rhodium aluminide in Pm-3m, no. 221, complex of one Al atom on an Rh site and one Rh vacancy
functional: r²SCAN
remark: not checked against measurements
binding energy (positive if they attract) (Rh vacancy and Al on Rh's site): 0.17 eV

ZnMe2 adsorbed on hydroxylated bixbyite In2O3(111), with 3.4 bridging OH per nm², coverage 0.56 per nm², intact
functional: rev-vdW-DF2//r2SCAN+rVV10
remark: not checked against measurements; at best metastable, as a reacted form is lower in r2SCAN+rVV10
adsorption energy (negative if bound): -0.70 eV

reactant complex of the gas-phase reaction Hf(N(CH3)2)3Cp + Si(OH)(NH2)3 → Hf(OSi(NH2)3)(N(CH3)2)3 + CpH, singlet; second reactant: a molecular model of a silanol on nitride; surface modeled: silicon nitride
functional: ωB97X-D3(BJ)
Hf-C distance (bond that the reaction breaks): 2.50 Å
Hf-C Mayer bond order (bond that the reaction breaks): 1.71
H-O distance (bond that the reaction breaks): 0.98 Å
H-O Mayer bond order (bond that the reaction breaks): 0.85
Hf-O distance (bond that the reaction forms): 3.43 Å
Hf-O Mayer bond order (bond that the reaction forms): 0.13

polar orthorhombic (Pca21) Hf0.5Zr0.5O2 with Sc on 6.25% of the cation sites and compensating vacancies on 1.56% of the O sites, (111) film at 0% biaxial strain, one quasi-random Hf15Zr15Sc2O63 cell, uniform polarization reversal through the tetragonal structure
functional: r2SCAN+rVV10
remark: this method missed its lab check; real films switch at far lower fields
intrinsic coercive field from the path's steepest slope (forward): 11.9 MV/cm
intrinsic coercive field from the path's steepest slope (backward): 11.2 MV/cm

atomic H adsorbed on bare amorphous HfO2, coverage 0.84 per nm²
functional: rev-vdW-DF2//r2SCAN+rVV10
remark: not checked against measurements; one small patch, and a learned potential made the glass
adsorption energy (negative if bound): -1.82 eV
adsorption energy (against half a free H2 molecule): 0.61 eV

TiN(111), with a full layer of O in the places of the next N, and H on one O in three, C atom (bonded to O and 2 C, and to Ti of the surface) of intact adsorbed hexafluoroacetylacetone (enol), coverage 1.08 per nm²
functional: r2SCAN ΔSCF on r2SCAN+rVV10 geometries
remark: not checked against measurements; an idealized termination; a bond of the surface opens
core-level C 1s binding-energy shift (relative to C bonded to O and 2 C in gaseous Hhfac, 1.23, 1.43 and 1.54 Å from its heavy neighbours, after adding the adsorbate-free surface's work function): -5.32 eV
initial-state part of the C 1s shift (relative to C bonded to O and 2 C in gaseous Hhfac, 1.23, 1.43 and 1.54 Å from its heavy neighbours, after adding the adsorbate-free surface's work function): -2.94 eV
final-state (screening) part of the C 1s shift (relative to C bonded to O and 2 C in gaseous Hhfac, 1.23, 1.43 and 1.54 Å from its heavy neighbours, after adding the adsorbate-free surface's work function): -2.38 eV

Li single atom on a free-standing 1H-WSe<sub>2</sub> monolayer with a single O-for-Se substitution in the top Se layer, transition state for permeation through the layer
functional: r2SCAN+rVV10
height above the sheet's mid-plane: -0.29 Å
Bader charge of Li: 0.80 e
Hirshfeld moment of Li: 0.03 μB
net spin moment: 1 μB
shortest Li-W distance: 2.23 Å
shortest Li-Se distance: 2.30 Å

N<sub>2</sub>* on Si-terminated TiSi(210) (cell axes b < c < a)
functional: rev-vdW-DF2
remark: this method missed its lab check
adsorption energy (negative if bound): -0.69 eV
formation energy (against NH3(g) and H2(g)): 1.00 eV